Computed values

β-Si3N4 (P63/m), B on Si's site next to Si on N's site, charge +2, C1 symmetry, atom: the defect's B, with 3 N and 1 Si as neighbours / r²SCAN / largest wavenumber from the one-atom partial Hessian (rest of the lattice frozen) 1036 cm-1 / middle principal Einstein frequency of the atom with the rest of the lattice held fixed 827 cm-1 / Einstein wavenumber along the softest principal axis (all other atoms fixed) 584 cm-1
alpha-quartz SiO2 (P3221), Ga on Si's site next to P on Si's site, charge 0, C1 symmetry, atom: the defect's P, with 4 O as neighbours / HSE06 at r²SCAN's lattice / largest wavenumber from the one-atom partial Hessian (rest of the lattice frozen) 842 cm-1